DFT results

Q: What does r²SCAN give for Sc₃Pd₄Zn₄ in #71?
A: The interband imaginary permittivity ε″ at 0.5 eV is 114, the interband imaginary permittivity ε″ at 0.75 eV is 79, the interband imaginary permittivity ε″ at 1 eV is 48, the interband imaginary permittivity ε″ at 1.25 eV is 32, the interband imaginary permittivity ε″ at 1.5 eV is 24 and the interband imaginary permittivity ε″ at 2 eV is 16.

Q: What does r²SCAN give for LaAu₃Ge in #8?
A: The interband imaginary permittivity ε″ at 3 eV is 8.3 and the interband imaginary permittivity ε″ at 5 eV is 7.7.

Task: estimate the r²SCAN result for Ca3Zn4Ge4 in Immm.
Answer: interband imaginary permittivity ε″ at 0.5 eV 13, interband imaginary permittivity ε″ at 0.75 eV 13, interband imaginary permittivity ε″ at 1 eV 11, interband imaginary permittivity ε″ at 1.25 eV 11, interband imaginary permittivity ε″ at 1.5 eV 9.9 and interband imaginary permittivity ε″ at 2 eV 17

Task: estimate the r²SCAN result for La₄Ni₂Zn₃ in #10.
Answer: interband imaginary permittivity ε″ at 3 eV 9.8 and interband imaginary permittivity ε″ at 5 eV 6.5

Q: What does r2SCAN+rVV10 give for K₂Sc₂Sb₂S in #139?
A: The interband imaginary permittivity ε″ at 0.5 eV is 1.8, the interband imaginary permittivity ε″ at 0.75 eV is 2.2, the interband imaginary permittivity ε″ at 1 eV is 3.5, the interband imaginary permittivity ε″ at 1.25 eV is 5.8, the interband imaginary permittivity ε″ at 1.5 eV is 8.0 and the interband imaginary permittivity ε″ at 2 eV is 6.5.

Task: estimate the r²SCAN result for Pd₃S₈ in #148.
Answer: interband imaginary permittivity ε″ at 3 eV 5.3 and interband imaginary permittivity ε″ at 5 eV 2.7

Q: What does r2SCAN+rVV10 give for nickel disulfide in #14?
A: The interband imaginary permittivity ε″ at 0.5 eV is 0.05, the interband imaginary permittivity ε″ at 0.75 eV is 0.82, the interband imaginary permittivity ε″ at 1 eV is 5.5, the interband imaginary permittivity ε″ at 1.25 eV is 12, the interband imaginary permittivity ε″ at 1.5 eV is 18 and the interband imaginary permittivity ε″ at 2 eV is 11.

Task: estimate the r²SCAN result for LaCuZn₂ in #216.
Answer: interband imaginary permittivity ε″ at 0.5 eV 50, interband imaginary permittivity ε″ at 0.75 eV 35, interband imaginary permittivity ε″ at 1 eV 28, interband imaginary permittivity ε″ at 1.25 eV 36, interband imaginary permittivity ε″ at 1.5 eV 43 and interband imaginary permittivity ε″ at 2 eV 20

Q: What does r²SCAN give for ZrV₄Mn₅ in #123?
A: The interband imaginary permittivity ε″ at 0.5 eV is 48, the interband imaginary permittivity ε″ at 0.75 eV is 34, the interband imaginary permittivity ε″ at 1 eV is 30, the interband imaginary permittivity ε″ at 1.25 eV is 26, the interband imaginary permittivity ε″ at 1.5 eV is 22 and the interband imaginary permittivity ε″ at 2 eV is 18.

Q: What does r²SCAN give for HfRhGa in #189?
A: The interband imaginary permittivity ε″ at 3 eV is 18 and the interband imaginary permittivity ε″ at 5 eV is 12.

Q: What does r²SCAN give for Y₃Au₂ in #127?
A: The interband imaginary permittivity ε″ at 3 eV is 4.5 and the interband imaginary permittivity ε″ at 5 eV is 6.4.

Task: estimate the r²SCAN result for MgCu2Zn9 in P6/mmm.
Answer: interband imaginary permittivity ε″ at 0.5 eV 91, interband imaginary permittivity ε″ at 0.75 eV 46, interband imaginary permittivity ε″ at 1 eV 34, interband imaginary permittivity ε″ at 1.25 eV 39, interband imaginary permittivity ε″ at 1.5 eV 29 and interband imaginary permittivity ε″ at 2 eV 24

Q: What does r²SCAN give for Hf4C2AsTe in P-6m2?
A: The interband imaginary permittivity ε″ at 0.5 eV is 40, the interband imaginary permittivity ε″ at 0.75 eV is 19, the interband imaginary permittivity ε″ at 1 eV is 23, the interband imaginary permittivity ε″ at 1.25 eV is 24, the interband imaginary permittivity ε″ at 1.5 eV is 23 and the interband imaginary permittivity ε″ at 2 eV is 16.

Q: What does r²SCAN give for Ti₂Ru₃Ge in #65?
A: The interband imaginary permittivity ε″ at 3 eV is 31 and the interband imaginary permittivity ε″ at 5 eV is 14.

Task: estimate the r²SCAN result for MoGaAl₄ in #36.
Answer: interband imaginary permittivity ε″ at 3 eV 28 and interband imaginary permittivity ε″ at 5 eV 13

Q: What does r²SCAN give for V₆IrAs in #200?
A: The interband imaginary permittivity ε″ at 3 eV is 20 and the interband imaginary permittivity ε″ at 5 eV is 11.

Q: What does r²SCAN give for YAuZn in #62?
A: The interband imaginary permittivity ε″ at 0.5 eV is 83, the interband imaginary permittivity ε″ at 0.75 eV is 57, the interband imaginary permittivity ε″ at 1 eV is 42, the interband imaginary permittivity ε″ at 1.25 eV is 26, the interband imaginary permittivity ε″ at 1.5 eV is 19 and the interband imaginary permittivity ε″ at 2 eV is 12.

Task: estimate the r²SCAN result for SrMg2Ag4 in I4/mmm.
Answer: interband imaginary permittivity ε″ at 3 eV 4.9 and interband imaginary permittivity ε″ at 5 eV 3.6

Task: estimate the r²SCAN result for Ca₂InSn in #225.
Answer: interband imaginary permittivity ε″ at 3 eV 10 and interband imaginary permittivity ε″ at 5 eV 5.3

Q: What does r²SCAN give for Pt₅ZnTe in #123?
A: The interband imaginary permittivity ε″ at 3 eV is 13 and the interband imaginary permittivity ε″ at 5 eV is 5.8.

Q: What does r²SCAN give for BaAuZn in #187?
A: The interband imaginary permittivity ε″ at 0.5 eV is 38, the interband imaginary permittivity ε″ at 0.75 eV is 31, the interband imaginary permittivity ε″ at 1 eV is 34, the interband imaginary permittivity ε″ at 1.25 eV is 24, the interband imaginary permittivity ε″ at 1.5 eV is 14 and the interband imaginary permittivity ε″ at 2 eV is 14.

Q: What does r²SCAN give for La₆In₂CO in #225?
A: The interband imaginary permittivity ε″ at 3 eV is 8.2 and the interband imaginary permittivity ε″ at 5 eV is 6.5.

Task: estimate the r²SCAN result for Ca₂Rh₂As in #43.
Answer: interband imaginary permittivity ε″ at 3 eV 10 and interband imaginary permittivity ε″ at 5 eV 6.6

Q: What does r²SCAN give for Nb₃Mo₄ in #139?
A: The interband imaginary permittivity ε″ at 3 eV is 20 and the interband imaginary permittivity ε″ at 5 eV is 20.